First-principles data

SiO<sub>2</sub> (amorphous, 4.1 surface OH per nm²), C atom (in C3H7Cl2Si; bonded to 2 H and 2 C) of the adsorbed product of the step O-H* + Si(nPr)Cl3 → O-Si(nPr)Cl2* + HCl, coverage 0.69 per nm² by r²SCAN ΔSCF on r²SCAN+rVV10 geometries (remark: its lab check passed, but had no case like this; one small patch, and a learned potential made the glass; the surface is metastable, as it has a lower form; the product may have lower forms) → E<sub>B</sub>(C 1s) (adsorbate-free surface E<sub>vac</sub> = 0, calibrated to one experimental line) 290.48 eV